First-principles data

amorphous InGaZnO<sub>4</sub> cooled from the melt at 3 K/ps, Ga atom (bonded to 4 O; 3.55 Å from the defect) (the higher in shift of 2 such) at interstitial H (charge +1; as a hydroxyl; nearest metals Zn at 2.4 Å, In at 2.7 Å, Zn at 2.9 Å, Ga at 3.0 Å and Zn at 3.0 Å) / r²SCAN (remark: not checked against measurements; a learned potential made the glass; includes a lasting rearrangement of the glass; without the cell's charged background, about 0.2 eV higher per unit of positive charge; with the core hole its sign may differ) / initial-state Ga 1s core-level shift (CLS) from the mean Ga binding energy in the defect-free film: -0.08 eV / change in the atom's initial-state Ga 1s binding energy on introducing the defect: -0.05 eV